At the r2SCAN on r2SCAN+rVV10 geometries level, a C atom (in C6H16MoN3; bonded to 3 H and N; one of 2 alike) of the adsorbed product of the step O-Mo(NtBu)2(NMe2)* → O-Mo(NtBu)(NMe2)(NH)* + Me2C=CH2 (earlier: Mo(NtBu)2(NMe2)2 binds at O-H and loses NMe2 as HNMe2) on silanol-terminated SiO2 (α-cristobalite, (101) face) with 4.9 single ≡Si–OH sites per nm² (coverage 0.61 per nm²) (remark: the product may have lower forms) shows a Bader charge of C (ground state) of 0.32 e, a Bader charge of C (with the core hole, counting its charge) of -0.77 e, an adsorbate's gain of Bader electrons with the core hole (which overstates the charge transfer) of 0.10 and a range of the initial-state C 1s shifts over the like atoms (highest less lowest) of 0.10 eV.